Formula & System & Theory & Remark & net spin moment, q = 0 [μ_B] \\
\hline
O vacancy with added 2 H near the interface of nitrided SiO2 on the polar faces of 4H-SiC & depth 0.6 Å in the nitrided amorphous SiO2 from interface 2 with the C-face (000-1) 4H-SiC & HSE06 & one site in one model; its depth differs with its charge & 0.00 \\